## AgYTeS (space group R-3m, no. 166)
r2SCAN+rVV10 results
remark: without LO-TO splitting
highest Γ-point phonon frequency: 285 cm^-1

## SnPbRb2Cl6 (space group P2_1/c, no. 14)
r2SCAN+rVV10 results
remark: has imaginary modes; without LO-TO splitting
highest Γ-point phonon frequency: 239 cm^-1